DFT results

* Pca2₁ Hf0.5Zr0.5O2 with 6.25% Y on cation sites and 3.12% H on anion sites, cell and ions relaxed to zero stress, single Hf15Zr15Y2O62H2 SQS cell: r²SCAN+rVV10 mean Bader charge of Y 2.23 e, mean Bader charge of Hf 2.72 e, mean Bader charge of Zr 2.68 e, mean Bader charge of O -1.36 e, mean Bader charge of H -0.66 e